Calculated properties

orthorhombic GeN6Sr7 in #60, native Sr interstitial (Sr(i)) by HSE06 (remark: further charges may be stable) → (+/2+) charge transition level above the VBM 2.10 eV, (+/2+) charge transition level below the CBM 0.05 eV, (0/+) charge transition level above the VBM 2.14 eV, donor ionization energy (0/+) 0.01 eV
rhombohedral CdGa4P4S in #160, S-on-P antisite defect (SP), 3a position with (x, y, z) = (0, 0, 0.05) by r²SCAN with HSE06 band edges → (0/+) charge transition level above the VBM 2.34 eV, donor ionization energy (0/+) 0.02 eV
Aurivillius-phase Bi2CaO9Ta2 in #36, La at the Ca position (LaCa) by HSE06 (remark: further charges may be stable) → (0/+) charge transition level above the VBM 4.25 eV, donor ionization energy (0/+) 0.00 eV
cubic CdCl8Na6 in #225, native Cl interstitial (Cl(i)) by DD-RSH-CAM → (0/+) charge transition level above the VBM 3.05 eV, donor ionization energy (0/+) 5.05 eV, acceptor ionization energy (−/0) 3.99 eV, (−/0) charge transition level below the CBM 4.10 eV
orthorhombic S4Sc2Sr in #62, native Sc interstitial (Sc(i)) by HSE06 (remark: further charges may be stable) → (2+/3+) charge transition level above the VBM 1.50 eV, (2+/3+) charge transition level below the CBM 0.83 eV, (+/2+) charge transition level above the VBM 2.20 eV, (+/2+) charge transition level below the CBM 0.13 eV
monoclinic F5RhZn in #15, Zn-on-Rh antisite defect (ZnRh) by HSE06 (remark: further charges may be stable) → acceptor ionization energy (−/0) 0.63 eV, (−/0) charge transition level below the CBM 2.60 eV
rhombohedral BaTiO3 in R3m, interstitial Ni by r²SCAN with HSE06 band edges (remark: further charges may be stable) → (3+/4+) charge transition level above the VBM 0.56 eV, (3+/4+) charge transition level below the CBM 3.40 eV, (2+/3+) charge transition level above the VBM 1.01 eV, (2+/3+) charge transition level below the CBM 2.95 eV, (+/2+) charge transition level above the VBM 2.82 eV, (+/2+) charge transition level below the CBM 1.15 eV
triclinic Cu2S3SeSnZn in #1, F at the S position (FS), 1a position with (x, y, z) = (0.86, 0.87, 0.23) by DD-RSH-CAM → (−/+) charge transition level above the VBM 1.17 eV, (−/+) charge transition level below the CBM 0.38 eV
monoclinic I2O11S2 in #14, H interstitial defect (H(i)) by r²SCAN+rVV10 with HSE06 band edges (remark: further charges may be stable) → (−/+) charge transition level above the VBM 3.10 eV, (−/+) charge transition level below the CBM 1.23 eV
scheelite-type DyNbO4, Zr at the Dy position (ZrDy) by HSE06 (remark: further charges may be stable; 4f levels left out) → (0/+) charge transition level above the VBM 4.48 eV, donor ionization energy (0/+) 0.98 eV
trigonal As2BaSr2 in #164, Se at the As position (SeAs) by r²SCAN+rVV10 with HSE06 band edges → (0/+) charge transition level above the VBM 1.98 eV, donor ionization energy (0/+) 0.04 eV
Ag2InGaTe4 in I-4, F on Te's site by HSE06 → (−/+) charge transition level above the VBM 0.71 eV, (−/+) charge transition level below the CBM 0.43 eV